Calculated properties

C14H22O8P2S2 (space group #2)
functional: r2SCAN+rVV10
distance to the next valence band: 0.20 eV

Hf4ZrIn (space group #12)
functional: r²SCAN
mean Bader charge (Hf): 0.16 e
mean Bader charge (Zr): 0.49 e
mean Bader charge (In): -1.13 e